DFT results

H₂ adsorbed on a bare TiN(100) slab, molecular adsorption, coverage 0.86 nm⁻²
functional: r2SCAN+rVV10
d_min(H_ads-Ti_surf): 2.25 Å
largest change in H–H bond distance upon adsorption: 0.015 Å